Simulation summary

Formula, Symmetry, System, Functional, Mean atomic volume [Å3/atom]
tetragonal CPb3, P-4m2, +1% biaxial strain in the (001) plane, PET-MAD-S 1.6 (machine-learned potential), 28.0